Simulation summary

compound	symmetry	theory	remark	result	experiment
monoclinic GaTe	-	revPBE+D3	-	top Γ-point phonon frequency ν_max with the long-range dipole-dipole (LO-TO) correction 281 cm-1	-
rhombohedral RbClO3	R3m, rhombohedral	DFT (PBEsol)	-	top Γ-point phonon frequency ν_max with the long-range dipole-dipole (LO-TO) correction 1002 cm-1	-
cubic SrTiO3	Pm-3m	RPBE	-	top Γ-point phonon frequency ν_max with the long-range dipole-dipole (LO-TO) correction 703 cm-1	-
tetragonal ZrSiS	P4/nmm, tetragonal	SCAN	the same as without the splitting, since it is a metal in SCAN	top Γ-point phonon frequency ν_max with the long-range dipole-dipole (LO-TO) correction 346 cm-1	-
trigonal Rb2ZrF6 (rubidium zirconium fluoride)	P-3m1, trigonal	DFT (PBEsol)	-	top Γ-point phonon frequency ν_max with the long-range dipole-dipole (LO-TO) correction 573 cm-1	-
anatase (TiO2)	-	r2SCAN+rVV10	-	top Γ-point phonon frequency ν_max with the long-range dipole-dipole (LO-TO) correction 870 cm-1	-
rutile MnF2	P42/mnm	DFT (PBEsol)	-	top Γ-point phonon frequency ν_max with the long-range dipole-dipole (LO-TO) correction 469 cm-1	-
chalcopyrite-type ZnGeP2	-	DFT (PBEsol)	-	top Γ-point phonon frequency ν_max with the long-range dipole-dipole (LO-TO) correction 393 cm-1	-
cubic ZnCo2O4 (zinc cobalt oxide)	Fd-3m, cubic	r2SCAN0	-	top Γ-point phonon frequency ν_max with the long-range dipole-dipole (LO-TO) correction 779 cm-1	-
tetragonal YPO4	-	r2SCAN0	-	top Γ-point phonon frequency ν_max with the long-range dipole-dipole (LO-TO) correction 1229 cm-1	-
sellaite (MgF2)	-	RPBE	-	top Γ-point phonon frequency ν_max with the long-range dipole-dipole (LO-TO) correction 572 cm-1	-
perovskite KCoF3	Pm-3m	DFT (r2SCAN)	with PBEsol+U's ε∞	top Γ-point phonon frequency ν_max with the long-range dipole-dipole (LO-TO) correction 518 cm-1	-
spinel ZnGa2O4	Fd-3m, cubic	r2SCAN0	-	top Γ-point phonon frequency ν_max with the long-range dipole-dipole (LO-TO) correction 746 cm-1	-
cadmoselite (CdSe)	-	PBEsol, harmonic, on the crystal relaxed again in that	-	top Γ-point phonon frequency ν_max with the long-range dipole-dipole (LO-TO) correction 199 cm-1	zone-centre LO phonon 213.9 cm⁻¹ (wurtzite, E1, Raman)
zinc-blende GaN	F-43m	r2SCAN+rVV10	-	top Γ-point phonon frequency ν_max with the long-range dipole-dipole (LO-TO) correction 740 cm-1; Γ-point LO phonon wavenumber 740 cm-1	zone-centre LO phonon 742 cm⁻¹ (zincblende)
EuF2	Fm-3m	r2SCAN+rVV10	the same as without the splitting, since it is a metal in r²SCAN+rVV10	top Γ-point phonon frequency ν_max with the long-range dipole-dipole (LO-TO) correction 295 cm-1	zone-centre LO phonon 347 cm⁻¹ (fluorite, 298 K)